Calculated properties

[PBEsol] Ru48Ta12N40 in amorphous form, melt-quenched (remark: some light atoms bonded to each other; a learned potential made the glass): density = 10.5 g/cm³
[r2SCAN+rVV10] polar orthorhombic (Pca21) ZrO2 with C on 1.56% of the anion sites and compensating vacancies on 1.56% of the O sites, stress-free, Zr32CO62 cell: density = 5.980 g/cm³, effective polar phonon frequency = 292 cm-1
[r2SCAN+rVV10] O-deficient, Pr-doped monoclinic ZrO2 (P21/c), 18.8% of cation sites holding Pr and 4.69% of O sites empty for charge neutrality, stress-free, one quasi-random Zr26Pr6O61 cell: density = 5.938 g/cm³, effective polar phonon frequency = 310 cm-1
[PBEsol] hexagonal Ru in P63/mmc, no. 194, randomly distributed substitutional Nb on Ru sites, 6.2 per 100 lattice sites: density = 12.4 g/cm³, volume change from the perfect crystal with as many sites (uncertain by 0.5 points or more) = 2.0 %
[PBEsol] cubic NiSi2 in Fm-3m, no. 225, randomly distributed substitutional F on Si sites, 2.9 per 100 lattice sites, or 4% of the Si sites (remark: many defects may have changed form on relaxing; not fully relaxed): density = 4.83 g/cm³, volume change from the perfect crystal with as many sites (uncertain by 0.5 points or more) = 0.1 %
[PBEsol] cubic CoSi2 in Fm-3m, no. 225, randomly distributed substitutional Pd on Co sites, 2.9 per 100 lattice sites, or 9% of the Co sites: density = 5.18 g/cm³, volume change from the perfect crystal with as many sites (uncertain by 0.5 points or more) = 1.8 %
[PBEsol] cubic Al3Sc in Pm-3m, no. 221, randomly distributed substitutional Nb on Sc sites, 5.8 per 100 lattice sites, or 23% of the Sc sites: density = 3.43 g/cm³, volume change from the perfect crystal with as many sites (uncertain by 0.5 points or more) = -2.2 %
[r2SCAN+rVV10] Hf0.25Zr0.75O2 in the tetragonal P42/nmc structure with Ca replacing 6.25% of the cations, charge-balanced by vacancies on 3.12% of the O sites, stress-free, one quasi-random Zr23Hf7Ca2O62 cell (remark: the tetragonal cell is distorted, and is tetragonal only on average): density = 6.804 g/cm³, effective polar phonon frequency = 243 cm-1
[r2SCAN+rVV10] P21/c monoclinic phase of ZrO2 with Sr dopants on 6.25% of cation sites and Nb co-dopants on 12.5%, stress-free, one quasi-random Zr26Nb4Sr2O64 cell: density = 5.816 g/cm³, effective polar phonon frequency = 332 cm-1
[PBEsol] cubic Mo in Im-3m, no. 229, randomly distributed substitutional Cu on Mo sites, 6.0 per 100 lattice sites: density = 10.4 g/cm³, volume change from the perfect crystal with as many sites (uncertain by 0.5 points or more) = -1.2 %
[rev-vdW-DF2] solid Hf(C5H5)2(CH6B)Cl (CH6B has SMILES [BH3-]C), molecular crystal, space group P21/c, 8 formula units per primitive cell, hypothetical packing copied from the Zr analogue: density = 2.120 g/cm³, lattice constant along the unique axis = 13.085 Å
[rev-vdW-DF2] solid Re(C7H11)(CO)3 (C7H11 has SMILES C=C(C)[CH-]C(=C)C), molecular crystal, space group P21/m, 2 formula units per primitive cell, hypothetical packing copied from the Mn analogue: density = 2.362 g/cm³, lattice constant along the unique axis = 13.396 Å, lowest optical phonon wavenumber at Γ = 18 cm-1